Computed values

crystal	symmetry	case	functional	surface formation energy [J/m2]
Cd2Zn3S4Se	Imm2	(010) surface, 7.9 Å film	PBEsol	0.44